Crystal & System & Functional & Result \\
\hline
anatase titanium dioxide & Pb replacing Ti, at the defect's most favorable μ limit & r2SCAN with HSE06 band edges & formation energy at the VBM for charge state 0 2.17 eV \\
half-Heusler YPdSb(111) & Y termination above Pd, from the bulk band edges & HSE06 & ionisation energy 3.20 eV \\